(001)-stacked superlattice of perovskite-structured SrTiO3 and BaTiO3, 1 and 1 cation planes in turn, stress-free, space group Cm; HSE06 on r2SCAN+rVV10 geometries (remark: not checked against measurements); theoretical band gap 3.63 eV
aqueous conversion of [Sn(NO3)(OH)3(H2O)2] (octahedral, singlet, ligand bound by 1 O) to [Sn(NO3)(OH)3(H2O)] (trigonal bipyramidal, singlet, ligand bound by 1 O), balanced by liquid water; ligand, in any protonation state: nitrate; r2SCAN-D4/SMD//B3LYP-D4 with no outer waters (remark: not checked against measurements); standard Gibbs energy change at 25 °C 14.4 kJ/mol
copper dialuminide (CuAl2) (I4/mcm), point defect B_i, most favorable B site, 5 Al + 2 Cu coordination, μ_B = μ(α-rhombohedral B); RPBE on rescaled r2SCAN geometries (remark: not checked against measurements); solution energy (without zero-point energy) 0.99 eV
gas-phase reaction COF2 → CF2 + O; PBE0-D3(BJ); C-O distance to the leaving ligand in the reactant 1.169 Å; total Wiberg-Mayer bond order to the leaving ligand 1.90; relaxed force constant of the bond that breaks 1536 N/m; Bader charge on the leaving ligand in the reactant -1.17 e; electronic dissociation energy to unrelaxed fragments 689 kJ/mol
AlN(10-10)-supported Ag_3 cluster (bare support), most stable isomer lying flat on the surface; r2SCAN+rVV10; shortest Ag-Ag distance within the cluster 2.68 Å; shortest distance to a surface N atom 2.28 Å; net Bader charge on the cluster -0.27 e; net Hirshfeld spin moment on the cluster 0.5 μB; adhesion energy against the free cluster frozen in this shape (positive if bound) 3.95 eV
amorphous Ga2O3, Ga atom (bonded to 5 O at 1.89 to 2.00 Å), defect-free, quenched sample 1; HSE06 on r2SCAN geometries (remark: such values missed their lab check; a learned potential made the glass); quadrupole coupling C_Q of ⁷¹Ga 18.8 MHz
a-InGaZnO4 at a low density of 5.24 g/cm³, O atom (bonded to 2 In and 2 Zn; 3.36 Å from the defect) at an O vacancy holding one H (charge -1; as H on metal; the missing O was bonded to 1 In and 2 Zn; nearest metals In at 1.7 Å, Zn at 1.8 Å, Zn at 1.9 Å, Zn at 2.5 Å and Zn at 3.2 Å); r2SCAN (remark: such values missed their lab check; a learned potential made the glass; metals trap two of the electrons, and in HSE06 such forms are almost never as stable as charge +1); quadrupole coupling C_Q of ¹⁷O 1.90 MHz; field-gradient asymmetry η 0.76
non-crystalline SiO2 carrying 4.1 OH per nm² of surface, surface O atom (bonded to Si, and to Si of the adsorbate; 0.3 Å below the adsorbate-free surface's top heavy atom; one of 2 alike) beside the adsorbed product of the step O-H* + O-SiHCl2* → (O)2SiHCl* + HCl (earlier: SiHCl3 binds at O-H and loses Cl as HCl), coverage 0.69 × 10¹⁴ cm⁻²; r2SCAN on r2SCAN+rVV10 geometries (remark: one small patch, and a learned potential made the glass; the surface is metastable, as it has a lower form; the product may have lower forms); Bader charge of O (ground state) -1.61 e; Bader charge of O (with the core hole, counting its charge) -0.90 e; range of the initial-state O 1s shifts over the like atoms (highest less lowest) 0.14 eV